* amorphous In-Ga-Zn oxide (In:Ga:Zn = 1:1:2), O atom (bonded to 2 In and 2 Zn; 3.00 Å from the defect) at interstitial H (charge -1; as a hydroxyl; nearest metals Zn at 2.2 Å, In at 2.4 Å, Zn at 2.4 Å, Zn at 2.7 Å and Zn at 3.0 Å): HSE06 on r2SCAN geometries (remark: such values missed their lab check; a learned potential made the glass; it may ionize in a larger cell; metals trap two of the electrons, and in HSE06 such forms are almost never as stable as charge +1) ¹⁷O quadrupolar coupling constant C_Q 2.91 MHz
* GaAlAs2 (P-4m2) at a substitutional O doping level of 1.4×10²¹/cm³ (6.25% of As positions), ordered alloy, periodic array of neutral dopants, at the undoped r2SCAN lattice, site symmetry mm2, no spin-orbit coupling: TASK on r2SCAN geometries (remark: not checked against measurements; another form is close in energy, and other methods may prefer it) energy of the lowest majority-spin VBM-derived level relative to the undoped VBM -0.175 eV, spectral weight w of the lowest-lying sublevel of the majority-spin valence-band edge 79 %, shift of the second-lowest majority-spin VBM-derived level upon doping 1.674 eV, majority-spin spectral weight of the second-lowest level of the split valence band edge 8 %
* H interstitial in 3:1:2 (In:W:Zn) amorphous In-W-Zn oxide, N = 155 atoms, sample 2: HSE06 + transition-state theory with r2SCAN prefactors (remark: a learned potential made the glass; the activation energy is too high, to judge by measurements on In-Ga-Zn oxides) log10 of the defect diffusivity in cm²/s, charge +1, 100 °C -15.5, log10 of the defect diffusivity in cm²/s, charge +1, 200 °C -12.6, log10 of the defect diffusivity in cm²/s, charge +1, 300 °C -10.8, log10 of the defect diffusivity in cm²/s, charge +1, 400 °C -9.5
* wurtzite aluminum nitride, substitutional Zn on the Al site next to substitutional Li on the Al site (ZnAl–LiAl), charge 0, spin 3/2, about Cs symmetry, nucleus: Al with 4 N at 1.87 to 1.89 Å, 1.89 Å from the atom with the most spin, mean of 2 alike, the higher in isotropic coupling's size of 2 such: hybrid DFT (HSE06) ²⁷Al quadrupolar coupling constant 3.61 MHz, EFG asymmetry parameter η 0.51, site spin magnetisation (Voronoi-cell integration) -0.002 electrons, s contribution to the site's PAW-sphere spin magnetisation -0.003 electrons, p contribution to the site's PAW-sphere spin magnetisation -0.005 electrons, integrated d spin density inside the atomic PAW sphere 0.004 electrons
* TiN(111), with a full layer of O in the places of the next N, and H on one O in three, C atom (in C2H6Al; bonded to 3 H and Al; C-Al 1.99 Å) of the adsorbed product of the step O-H* + AlMe3 → O-AlMe2* + CH4, coverage 1.08 per nm²: RPBE ΔSCF on r2SCAN+rVV10 geometries (remark: its lab check passed, but had no case like this; an idealized termination; the product may have lower forms; the hole is probably overscreened in this small cell) C 1s core-level binding energy relative to E_F (calibrated against one experimental peak) 284.11 eV
* reaction Mo((CH3)3CN)2(N(CH3)2)2* → Mo((CH3)3CN)(N(CH3)2)2* + (CH3)3CN* on Mo(321) precovered with 5.4 CH3 per nm², simulation cell of 1.67 nm² in the surface plane: rev-vdW-DF2 (remark: this method missed its lab check on clean surfaces' barriers; the barrier may be far too high, as the path may not begin at the reactant's lowest pose; the layer rearranges into a higher form than its reference, and a lower one may exist; the search may have missed a lower arrangement of the layer; no saddle was found on the path) top of the proposed energy profile, with the gas-phase reactant as the zero of energy -1.10 eV
* single Cl-for-O substitution in an amorphous InGaZnO4 model obtained by cooling at 270 K ps⁻¹, O site, original bond lengths 1.84 Å (Ga), 2.05 Å (Zn), 2.14 Å (In), 2.18 Å (Zn): HSE06 (relaxed in HSE06) (remark: a learned potential made the glass; not checked against measurements; one site in one model; includes a lasting rearrangement of the glass) O vacancy filling energy relative to ½Cl2 (q = 0 empty, q = +1 filled, E_F at the CBM, negative if exothermic) -1.77 eV, O vacancy filling energy relative to ½Cl2 (q = +2 empty, q = +1 filled, E_F at the CBM, negative if exothermic) -3.01 eV
* reaction Al(CH3)* → Al* + CH3* on Al-terminated γ-TiAl(110) precovered with 11.0 C per nm², simulation cell of 1.37 nm² in the surface plane: rev-vdW-DF2 (remark: this method missed its lab check on clean surfaces' barriers; the layer has a lower arrangement that the search missed; the saddle has no imaginary mode on a rigid slab; the surface itself rearranges; counts from the reactant's rearranged layer; may include a further rebuilding of the surface) change in transition-state energy from the clean surface, with both energies relative to the gas -0.71 eV
* Zn-Si codoped zincblende Al0.67Sc0.33N with 2.08% and 2.08% of the cations replaced, respectively, fully relaxed Al30Sc16SiZnN48 supercell, one special quasi-random structure: HSE06 on r2SCAN+rVV10 geometries (remark: not checked against measurements) VBO vs. wurtzite phase, anion-site alignment 0.04 eV, CBM offset from the wurtzite phase with alignment at the anions -0.84 eV
* wurtzite ZnO (P63mc), Ag on Zn's site next to Na on Zn's site, in its lowest form at each charge: hybrid DFT (HSE06) (remark: the pair may not be bound; not checked against measurements) lowest principal elastic dipole moment at charge -2 and E_F = E_v (positive sign: defect expands the lattice) 10.5 eV, middle eigenvalue of the elastic dipole tensor, charge state -2, E_F at the valence band maximum (positive for lattice expansion) 11.8 eV, elastic dipole tensor, max. principal value (q = -2, E_F at VBM, > 0 for expansion) 12.2 eV
* a-SrTiO3, reaction Ti-O + NH3 → Ti-NH2 + H-O of one molecule with one Ti-O bond, at one 1.98 Å bond picked for a low transition state and for a low product, with the attacked Ti bonded to 5 O, and the leaving O to 3 Ti and 1 Sr at angles of 96°, 107° and 156° to the bond: PBE0-D3(BJ) on r2SCAN+rVV10 geometries (remark: barely checked against measurements; a learned potential made the glass; other bonds change too; probably about 0.2 eV too low, to judge by coupled cluster on molecules; the search is unsure in glasses with a metal; the attacked bond doesn't fully break) transition state energy E_TS (referenced to the free gas and pristine glass) 0.00 eV, barrier height from the molecule's lowest-energy configuration adjacent to the bond 0.18 eV
* loss of one H atom from adsorbed Ir(CH2CHCH2)(CO)3 to the Ir(211) surface, leaving Ir(CH2CHCH)(CO)3* and H*, at a hydrogen precoverage of 5.5 atoms per nm², simulation cell of 1.82 nm² in the surface plane: RPBE//rev-vdW-DF2 saddle-point energy with respect to the gaseous reactant -0.36 eV
* the aqueous cleavage of the Si-Si bond of SiH(SiH3)2-SiH3 (a cluster model of silicon) by HF2⁻, 2 further explicit waters, etchant at 1 mol/L, associative path: DLPNO-CCSD(T)/CBS//B3LYP-D4 plus ωB97M-V/SMD solvation (remark: this method missed its lab check) ΔG‡ at 25 °C (maximum rise in G from the reactants or any prior minimum) 118.6 kJ/mol, common logarithm of the transition-state theory (TST) rate per bond per second in 1 molar etchant at 25 °C -8.0
* an extra W atom in amorphous Zr2Al2O7, charge +1, Fermi level at mid-gap, mean over cells' lowest sites: DD-PBE0 on r2SCAN geometries (remark: not checked against measurements; a learned potential made the glass) solution energy with a gas-phase W atom as reference -4.29 eV
* niobium nitride (P-6m2, No. 187), vacancy-mediated migration of Sc, substitutional on the Nb site, paired with V_Nb: optB86b-vdW on r2SCAN geometries (remark: not checked against measurements; activation energies built on it missed their lab check) in-plane migration barrier, (001) plane 3.08 eV, upper bound on the barrier to 3D long-range migration, E_m 3.45 eV, maximum saddle-point energy of the dopant-moving jumps, with the lowest dopant–vacancy pair as zero 1.82 eV
* MgZn7Se8 (F-43m), Co on Mg's site, an ordered alloy, with the pure elements as reservoirs: hybrid DFT (HSE06) (remark: a hybrid suits this metal reservoir poorly; not checked against measurements) formation energy with the Fermi level at midgap 1.09 eV, thermodynamically stable charge state at E_F = E_VBM + E_g/2 0.00 e, formation energy E_f of the defect with charge 0 for a Fermi level at the top of the valence band 1.09 eV
* amorphous SiO2 with 4.1 OH per nm², band of the antisymmetric C-H stretch of CH2 bonded to two C (one mode per cell) at the reacting site before the step O-H* + O-Ru(EtCp)* → (O)2Ru* + EtCpH (earlier: Ru(EtCp)(dmpd) binds at O-H and loses dmpd as Hdmpd; dmpd = 2,4-dimethylpentadienyl), 1.5 nm² cell: DFT (PBEsol) (remark: not checked against measurements; one small patch, and a learned potential made the glass) IR intensity per cell with the field normal to the surface 0.6 km/mol
* amorphous Si2N2O with 1.7 NH2, 3.4 OH and 3.4 NH per nm², O atom (bonded to N and Si of the surface) of adsorbed atomic O, coverage 0.85 per nm²: r2SCAN ΔSCF on r2SCAN+rVV10 geometries (remark: not checked against measurements; one small patch, and a learned potential made the glass; the surface is metastable, as it has a lower form; a bond of the surface opens) shift in O 1s core ionisation energy relative to oxygen attached to 2 H in H2O gas -2.81 eV, O 1s initial-state shift vs. O bound to 2 H in H2O(g) 0.60 eV, electronic relaxation part of the oxygen 1s XPS shift, referenced to O attached to 2 H in H2O vapour -3.41 eV
* gas-phase conversion of ZrH2Cl2 to ZrH3Cl via protonolysis by H2 with release of HCl: PBE0-D3(BJ)//ωB97X-D3(BJ) (remark: the same calculation in ωB97M-V missed its lab check on transition metals' reaction enthalpies) ΔH_rxn at 298 K 206.5 kJ/mol
* fluorinated monoclinic HfO2(001), with 7.6 bridging F per nm², recoil ejection of Hf from the surface, kick 50° from the outward normal at a random open azimuth to the Hf atom, which has 4 Hf-O and 2 Hf-F bonds to the surface and lies 1.13 Å below the highest atom, 1.06 nm² cell at 0 K, one trajectory after a recoil of 36.23 eV: r2SCAN molecular dynamics (remark: may be off, as the trajectory didn't conserve energy well) rise in potential energy 117.59 fs into the simulation 15.92 eV, rise in potential energy 152.63 fs into the simulation 17.75 eV, rise in potential energy 193.41 fs into the simulation 17.77 eV
* the reaction Cu(hfac)(cod)(g) + Al(CH3)3(g) → Cu(s) + Al(hfac)(CH3)2(g) + cod(g) + CH3(g), cod: 1,5-cyclooctadiene, hfac: hexafluoroacetylacetonate: ωB97M(2) with measured sublimation enthalpies (remark: the same calculation in ωB97M-V missed its lab check) reaction enthalpy at 298 K 0.15 eV
* Hf_Ti in a-Ru50Ti50, mean value over the sites sampled: DFT (r2SCAN) (remark: this method missed its lab check; a learned potential made the glass; some hops don't start from their lowest state; only 1 site gave a value; sites were chosen for an easy hop of the host's atom) ΔQ relative to Ti self-diffusion (ΔE_m − E_b, vacancy mechanism, E_b > 0 for attraction) -0.47 eV
* amorphous Si40O40N18C10H14 cell representing SiOCN with 11 at.% H, reaction Si-C + CH3OH → Si-OCH3 + H-C of one molecule with one Si-C bond, for one representative 1.84 Å Si–C bond, attacked Si coordinated by 1 O and 3 C, leaving C by 2 H and 2 Si, at 105°, 109° and 114° to the breaking bond: rev-vdW-DF2 on r2SCAN+rVV10 geometries (remark: barely checked against measurements; the glass is a bond-switching model; probably about 0.2 eV too low, to judge by coupled cluster on molecules) transition state energy E_TS (referenced to the free gas and pristine glass) 2.61 eV, barrier height from the molecule's lowest-energy configuration adjacent to the bond 3.41 eV
* hydroxylated h-La2O3(0001) slab carrying 10.0 OH groups per nm², band of the bend of OH bonded to three La (mixed with the antisymmetric La-O stretch of OH bonded to three La; the 6th highest in wavenumber of 6 such; 6 modes per cell), lateral cell size 1.2 nm²: DFT (PBEsol) (remark: not checked against measurements; one of several forms of this termination) IR intensity per cell with the field normal to the surface 15 km/mol
* unmodified tantalum (110), ordered monolayer of the sulfonic acid C6H6O3S (R-SO3H → RSO3* + ½ H2, R = phenyl): r2SCAN+rVV10 on rev-vdW-DF2 geometries (remark: not checked against measurements; a small difference, which magnifies errors; at one density or more, a ring has leant over, and binds through its carbons) differential reaction energy per molecule from 3.72 to 4.35 molecules/nm² (negative = favorable) 2.3 eV
* amorphous Ga-Zn oxide (Ga:Zn = 1:2), metal with a share of the trapped electrons at an O vacancy (charge 0): DFT (r2SCAN) (remark: such values missed their lab check; a learned potential made the glass; some sites include a lasting rearrangement of the glass) magnitude of the ⁶⁷Zn quadrupole coupling constant C_Q, averaged over 24 sites where the metal is Zn 24.5 MHz, ⁶⁷Zn C_Q magnitude (min of 24 Zn sites) 8.5 MHz, 24-site maximum of the magnitude of C_Q = eQV_zz/h for Zn-67 where the atom in question is Zn 48.5 MHz, 1σ dispersion in the magnitude of C_Q (e²qQ/h) for ⁶⁷Zn over 24 zinc sites 11.6 MHz, mean magnitude of the nuclear quadrupole coupling constant C_Q of ⁶⁷Zn over the 4 sites bonded to 2 O 44.0 MHz, mean magnitude of the nuclear quadrupole coupling constant C_Q of ⁶⁷Zn over the 19 sites bonded to 3 O 20.3 MHz
* diamond cubic Si (Fd-3m), In on Si's site next to Se on Si's site, in its lowest form at each charge: DD-r2SCAN minimum principal component of the elastic dipole tensor for q = 0 (positive = expansive) 5.7 eV, middle principal value of the elastic dipole tensor P_ij at q = 0 (positive = expands the crystal) 11.4 eV, highest principal component of the elastic dipole tensor, P_max (charge state 0, positive for expansion of the host) 11.4 eV
* Ta(CH3)2Cl/Al3Ta(110) (Al termination, C2H5 precoverage 2.9 nm⁻²), simulation cell of 1.4 nm² in the surface plane: optB88-vdW//rev-vdW-DF2 (remark: the same calculation in rev-vdW-DF2 missed its lab check on clean surfaces) formation energy relative to Ta(s), CH4(g), HCl(g) and H2(g) -0.20 eV, adsorption energy penalty vs. the clean surface (positive = weaker binding) -0.07 eV
* (10-10) surface of GaN with one NH2 bonded to each outermost gallium atom and one H to each outermost nitrogen atom, etch step *NH + HI(g) → I (held as an anion, near the surface but with no covalent bond to it) + *NH-H (HI splitting its H-I bond), periodic slab with a lateral area of 0.99 nm²: HSE06-D3(BJ)//r2SCAN+rVV10 (remark: not checked against measurements; other bonds change too) reaction energy from separated reactants to product -2.03 eV
* SiHI2–H bond-breaking step SiH2I2* → SiHI2* + H* on Si-terminated NiSi2(111) with 7.8 CO nm⁻² preadsorbed, simulation cell of 1.15 nm² in the surface plane: harmonic transition-state theory on optB88-vdW//rev-vdW-DF2 (remark: the same calculation in rev-vdW-DF2 missed its lab check on clean surfaces' barriers; the layer has a lower arrangement that the search missed; the surface itself rearranges; counts from the reactant's rearranged layer; the top may be too high, as its layer is in a higher form than the reactant's; the layer is metastable) log10 of the reactive uptake coefficient at 300 °C, excluding site blocking by the layer -8.2
* aqueous equilibrium [GeCl(H2O)2]⁺ + H2O ⇌ [GeCl(OH)(H2O)2] + H⁺: LC-ωPBE-D3(BJ)/SMD//B3LYP-D4 with no outer waters and a literature proton hydration energy (remark: the same calculation in ωB97M-V/SMD missed its lab check; the method's mean absolute error on like measurements is 4.1 log units) ionisation constant pKa at 25 °C -1.4
* dimolybdenum carbide (Pbcn, No. 60), vacancy-mediated migration of Nb, substituting for Mo, with an Mo vacancy partner, cell setting a < c < b: optB86b-vdW on r2SCAN geometries (remark: not checked against measurements; activation energies built on it missed their lab check) migration energy along [100] 2.58 eV, upper bound on the barrier to 3D long-range migration, E_m 2.61 eV, maximum saddle-point energy of the dopant-moving jumps, with the lowest dopant–vacancy pair as zero 2.24 eV